DFT results

Calculations on RuCo2GeSi2 (space group P4mm) with DFT-r2SCAN (remark: doubtful) yield a second-order elastic constant C44 of 71.77 GPa, a Poisson's ratio (Hill) of 0.348, a longitudinal sound velocity v_l (polycrystalline) of 6.276 km/s, a transverse sound velocity v_t of the polycrystalline aggregate of 3.030 km/s and a Θ_D (elastic) of 446.6 K.
With PET-MAD-S 1.6 (machine-learned potential), we obtain for CaAl2Se4 (space group I422) a second-order elastic constant C44 of 24.84 GPa, a Poisson's ratio (Hill) of 0.288, a longitudinal sound velocity v_l (polycrystalline) of 4.173 km/s, a transverse sound velocity v_t of the polycrystalline aggregate of 2.278 km/s and a Θ_D (elastic) of 257.6 K.
Calculations on Y5Ru4Ga (space group P4/mmm) with DFT-PBEsol yield a second-order elastic constant C44 of 42.25 GPa, a Poisson's ratio (Hill) of 0.308, a longitudinal sound velocity v_l (polycrystalline) of 4.710 km/s, a transverse sound velocity v_t of the polycrystalline aggregate of 2.481 km/s and a Θ_D (elastic) of 306.6 K.
With EAM (force field), we obtain for Co4Ag5Cu3 (space group P3m1) a second-order elastic constant C44 of 34.63 GPa and a Poisson's ratio (Hill) of 0.357.
Calculations on Hf2WSi2 (space group P4/mbm) with PET-OMat-S (machine-learned potential) yield a second-order elastic constant C44 of 135.6 GPa, a Poisson's ratio (Hill) of 0.220, a longitudinal sound velocity v_l (polycrystalline) of 5.337 km/s, a transverse sound velocity v_t of the polycrystalline aggregate of 3.197 km/s and a Θ_D (elastic) of 412.0 K.
With EAM (force field), we obtain for CoAg2Al2 (space group R3m) a second-order elastic constant C44 of 32.80 GPa, a Poisson's ratio (Hill) of 0.352, a longitudinal sound velocity v_l (polycrystalline) of 4.981 km/s, a transverse sound velocity v_t of the polycrystalline aggregate of 2.381 km/s and a Θ_D (elastic) of 318.7 K.
With MACE-MPA-0 (machine-learned potential), we obtain for CaNiAsN (space group P4/nmm) a second-order elastic constant C44 of 56.49 GPa, a Poisson's ratio (Hill) of 0.307, a longitudinal sound velocity v_l (polycrystalline) of 5.797 km/s, a transverse sound velocity v_t of the polycrystalline aggregate of 3.061 km/s and a Θ_D (elastic) of 411.8 K.
Calculations on ordered In0.5Al0.5P0.5Sb0.5 (space group P3m1) with DFT-PBEsol yield a second-order elastic constant C44 of 22.36 GPa, a Poisson's ratio (Hill) of 0.291, a Vickers hardness predicted by an empirical model of 4.297 GPa, a longitudinal sound velocity v_l (polycrystalline) of 4.638 km/s, a transverse sound velocity v_t of the polycrystalline aggregate of 2.517 km/s and a Θ_D (elastic) of 277.9 K.
Calculations on YSeF (space group P4/nmm) with SevenNet-0 (machine-learned potential) yield a second-order elastic constant C44 of 39.04 GPa, a Poisson's ratio (Hill) of 0.306, a longitudinal sound velocity v_l (polycrystalline) of 4.898 km/s, a transverse sound velocity v_t of the polycrystalline aggregate of 2.589 km/s and a Θ_D (elastic) of 328.8 K.
With rigid-ion Morse (force field), we obtain for Sc2GeO5 (space group I4_1/amd) a second-order elastic constant C44 of 88.05 GPa, a frequency of the highest optical mode at Γ in the computed cell of 983.9 cm⁻¹, a Poisson's ratio (Hill) of 0.291, a longitudinal sound velocity v_l (polycrystalline) of 8.689 km/s, a transverse sound velocity v_t of the polycrystalline aggregate of 4.714 km/s and a Θ_D (elastic) of 663.0 K.
Calculations on Pt2Ga2Al (space group P-3m1) with PET-OMAD-S (machine-learned potential) yield a second-order elastic constant C44 of 45.08 GPa, a Poisson's ratio (Hill) of 0.340, a longitudinal sound velocity v_l (polycrystalline) of 4.278 km/s, a transverse sound velocity v_t of the polycrystalline aggregate of 2.107 km/s and a Θ_D (elastic) of 279.0 K.
Calculations on Ta8Co3NiAl12 (space group R-3m) with EAM (force field) (remark: doubtful: it relaxed to a cell whose proportions differ from the given one's by over 8%) yield a second-order elastic constant C44 of 34.34 GPa, a frequency of the highest optical mode at Γ in the computed cell of 452.4 cm⁻¹, an excess enthalpy over a mechanical mixture of R-3m Ta2NiAl3 and R-3m Ta2CoAl3 of -0.009 meV per atom, a Poisson's ratio (Hill) of 0.368, a longitudinal sound velocity v_l (polycrystalline) of 4.477 km/s and a transverse sound velocity v_t of the polycrystalline aggregate of 2.047 km/s.
Calculations on Ti10Ga6N (space group P-31m) with PET-OMAD-S (machine-learned potential) yield a second-order elastic constant C44 of 80.37 GPa and a Poisson's ratio (Hill) of 0.244.
With PET-OMat-S+D3(BJ) (machine-learned potential), we obtain for Zr3S5Te (space group R3) a second-order elastic constant C44 of 13.20 GPa, a frequency of the highest optical mode at Γ in the computed cell of 319.5 cm⁻¹ and a Poisson's ratio (Hill) of 0.203.
With PET-OMAD-S (machine-learned potential), we obtain for Ta3TiVC5 (space group I4mm) a second-order elastic constant C44 of 126.8 GPa, a Poisson's ratio (Hill) of 0.254, a longitudinal sound velocity v_l (polycrystalline) of 6.777 km/s, a transverse sound velocity v_t of the polycrystalline aggregate of 3.894 km/s and a Θ_D (elastic) of 590.2 K.
Calculations on Hf3Zr4TaN8 (space group P3m1) with PET-OMat-S (machine-learned potential) yield a second-order elastic constant C44 of 115.4 GPa and a Poisson's ratio (Hill) of 0.260.
With PET-OMat-S (machine-learned potential), we obtain for CoNiSn4 (space group R-3m) a second-order elastic constant C44 of 38.85 GPa, a Poisson's ratio (Hill) of 0.331, a longitudinal sound velocity v_l (polycrystalline) of 3.942 km/s, a transverse sound velocity v_t of the polycrystalline aggregate of 1.981 km/s and a Θ_D (elastic) of 243.1 K.
With PET-OMat-S+D3(BJ) (machine-learned potential), we obtain for ordered Rb2S0.5Se0.5 (space group P4/mmm) a second-order elastic constant C44 of 5.80 GPa, a Poisson's ratio (Hill) of 0.317, a longitudinal sound velocity v_l (polycrystalline) of 2.840 km/s, a transverse sound velocity v_t of the polycrystalline aggregate of 1.470 km/s and a Θ_D (elastic) of 142.9 K.
With PET-MAD-S 1.6 (machine-learned potential), we obtain for Ti2NbCN2 (space group I4/mmm) a second-order elastic constant C44 of 125.6 GPa, a Poisson's ratio (Hill) of 0.244, a longitudinal sound velocity v_l (polycrystalline) of 8.748 km/s, a transverse sound velocity v_t of the polycrystalline aggregate of 5.088 km/s and a Θ_D (elastic) of 775.2 K.
With MACE-MPA-0 (machine-learned potential), we obtain for SrMgZn2Si2 (space group P-3m1) a second-order elastic constant C44 of 30.93 GPa, a Poisson's ratio (Hill) of 0.266, a longitudinal sound velocity v_l (polycrystalline) of 4.781 km/s, a transverse sound velocity v_t of the polycrystalline aggregate of 2.700 km/s and a Θ_D (elastic) of 329.6 K.
With PET-MAD-S 1.6 (machine-learned potential), we obtain for In2PAs (space group P-6m2) a second-order elastic constant C44 of 5.98 GPa, a Poisson's ratio (Hill) of 0.404, a longitudinal sound velocity v_l (polycrystalline) of 3.787 km/s, a transverse sound velocity v_t of the polycrystalline aggregate of 1.517 km/s and a Θ_D (elastic) of 182.1 K.
Calculations on SrLa3Zn2 (space group P4/mmm) with PET-OMat-S (machine-learned potential) yield a second-order elastic constant C44 of 18.92 GPa, a Poisson's ratio (Hill) of 0.239, a longitudinal sound velocity v_l (polycrystalline) of 3.040 km/s, a transverse sound velocity v_t of the polycrystalline aggregate of 1.780 km/s and a Θ_D (elastic) of 183.2 K.
Calculations on Zr4CN (space group I41md) with PET-OMat-S (machine-learned potential) yield a second-order elastic constant C44 of 90.27 GPa, a Poisson's ratio (Hill) of 0.277, a longitudinal sound velocity v_l (polycrystalline) of 6.501 km/s, a transverse sound velocity v_t of the polycrystalline aggregate of 3.612 km/s and a Θ_D (elastic) of 468.9 K.
Calculations on ZrAu2Al2 (space group P4/nmm) with PET-OMat-S (machine-learned potential) yield a second-order elastic constant C44 of 38.06 GPa, a Poisson's ratio (Hill) of 0.395, a longitudinal sound velocity v_l (polycrystalline) of 4.023 km/s, a transverse sound velocity v_t of the polycrystalline aggregate of 1.677 km/s and a Θ_D (elastic) of 213.6 K.
With PET-OMat-S (machine-learned potential), we obtain for ScFe4Ga4Al4 (space group I4/mmm) a second-order elastic constant C44 of 62.75 GPa and a Poisson's ratio (Hill) of 0.250.
Calculations on Fe2PdNi2 (space group P4/mbm) with EAM (force field) yield a second-order elastic constant C44 of 82.54 GPa, a Poisson's ratio (Hill) of 0.331, a longitudinal sound velocity v_l (polycrystalline) of 5.096 km/s, a transverse sound velocity v_t of the polycrystalline aggregate of 2.563 km/s and a Θ_D (elastic) of 371.0 K.
Calculations on ZrTa4Nb3N8 (space group P3m1) with PET-OMat-S (machine-learned potential) yield a second-order elastic constant C44 of 162.0 GPa and a Poisson's ratio (Hill) of 0.282.
Calculations on Sc2FeIn (space group P4/mmm) with PET-OMat-S (machine-learned potential) yield a second-order elastic constant C44 of 47.99 GPa, a Poisson's ratio (Hill) of 0.275, a longitudinal sound velocity v_l (polycrystalline) of 4.936 km/s, a transverse sound velocity v_t of the polycrystalline aggregate of 2.751 km/s and a Θ_D (elastic) of 343.2 K.
With PET-OMat-S (machine-learned potential), we obtain for SrPd4Si4 (space group I4/m) a second-order elastic constant C44 of 23.20 GPa, a Poisson's ratio (Hill) of 0.396, a longitudinal sound velocity v_l (polycrystalline) of 4.615 km/s, a transverse sound velocity v_t of the polycrystalline aggregate of 1.912 km/s and a Θ_D (elastic) of 245.0 K.
With MACE-MPA-0 (machine-learned potential), we obtain for Ti2Cr2C3 (space group R-3m) (remark: doubtful: the cell is unstable against strain in DFT) a second-order elastic constant C44 of 49.97 GPa, a Poisson's ratio (Hill) of 0.334, a longitudinal sound velocity v_l (polycrystalline) of 7.564 km/s, a transverse sound velocity v_t of the polycrystalline aggregate of 3.779 km/s and a Θ_D (elastic) of 576.5 K.
Calculations on Mn2Co (space group I41/amd) with DFT-r2SCAN (remark: not the ground state; doubtful: it relaxed to a cell whose proportions differ from the given one's by over 8%) yield a second-order elastic constant C44 of 87.96 GPa and a largest single-site spin moment (m_max) of 3.841 μ_B.
Calculations on Cs3Ag3P2 (space group R-3m) with DFT-HSE06 yield a second-order elastic constant C44 of 8.38 GPa, a Poisson's ratio (Hill) of 0.341, a longitudinal sound velocity v_l (polycrystalline) of 2.448 km/s, a transverse sound velocity v_t of the polycrystalline aggregate of 1.203 km/s and a Θ_D (elastic) of 126.0 K.